DFT results

crystal  symmetry  system  functional  remark  energy of formation [eV/atom]  measured
B-tantalum pentoxide  -  -  SCAN  doubtful: it includes the strain energy of another functional's geometry  -3.10  Ta2O5 (phase not stated): formation enthalpy -3.0308 eV/atom (298 K)
Mg4Zn3O7  No. 160  -  SevenNet-0 (machine-learned potential)  -  -2.14  -
ordered Sn0.5Si0.5O2  No. 30  -  PBE  doubtful: it includes the strain energy of another functional's geometry  -2.01  -
MnCuCdAl  No. 99  -  MACE-MPA-0 (machine-learned potential)  -  -0.05  -
Rb2CdI2Cl2  No. 139  -  PET-MAD-S 1.6 (machine-learned potential)  -  -1.70  -
Sb4S3Te2Se  No. 6  -  RPBE  doubtful: it includes the strain energy of another functional's geometry  -0.13  -
Zr2CuSe4  No. 227  -  PBEsol  -  -1.12  -
Sn3S5Se  P3m1  -  LDA  doubtful: it includes the strain energy of another functional's geometry  -0.48  -
CsK3Se6  Cm  -  PBEsol  -  -0.80  -
Bi2TaSbO8  No. 8  -  SevenNet-0+D3(BJ) (machine-learned potential)  -  -1.90  -
TiSnS4  No. 10  2D slab, 1L  vdW-DF-cx  -  -0.92  -
Zn2CdGa2GeO8  No. 8  -  SevenNet-0 (machine-learned potential)  -  -1.53  -